Simulation summary

crystal, symmetry, system, functional, remark, result
Nb3VB4, Pc, -, PET-OMat-S (machine-learned potential), -, transverse speed of sound in a polycrystal 5.233 km/s; elastic Debye temperature 773.1 K
TaNbCN, P3m1, "B_C, 1 in every 9 substituted", PET-MAD-S 1.6 (machine-learned potential), -, substitution energy 1.07 eV
BaVF6, R-3, -, PET-OMat-S+D3(BJ) (machine-learned potential), doubtful: the cell is unstable against strain in DFT, elastic constant C44 14.43 GPa; Poisson's ratio (Hill average) 0.295; longitudinal speed of sound in a polycrystal 4.039 km/s; transverse speed of sound in a polycrystal 2.177 km/s; elastic Debye temperature 297.9 K
Cs2AgAuCl4F2, Fmmm, -, HSE06, doubtful: the cell and its end members may not have kept one structure, energy of mixing from Cs2AgAuF6 and Cs2AgAuCl6 in the I4/mmm structure 9.384 meV/atom
Hf2MoZn2, Cmmm, -, r2SCAN, -, lattice constant a 3.658 Å; lattice constant b 14.36 Å; lattice constant c 3.368 Å; density 10.95 g/cm³; mean distance to the nearest neighbour 2.640 Å; shortest distance between two atoms 2.379 Å
CaPt3Si, I4mm, -, PBEsol, -, lowest optical phonon at the zone centre (negative if imaginary) 99.92 cm⁻¹
SrZnSn2, P21/m, "Ga substituting for Zn, 25% Ga", HSE06, -, density of states within about 0.4 eV of the Fermi level 0.194 states/eV per atom
LaPdGeN, P4/nmm, "C_N, 1 in every 8 substituted", r2SCAN, -, substitution energy 2.04 eV
Ba5Ga, P4/mmm, "(110) surface plane, film 11.7 angstroms in thickness", rVV10, -, surface energy 0.44 J/m2
BiSb3S2Te4, Pm, "freestanding sheet, 1 layer thick", TASK, doubtful, ionization energy 5.15 eV
LaRhAsO, P4/nmm, -, LDA, doubtful: it includes the strain energy of another functional's geometry, energy of formation -2.13 eV/atom
IrRh2NiAl4, R-3m, "(10-10) surface plane, film 3.6 angstroms in thickness", HSE06, -, theoretical band gap 0.00 eV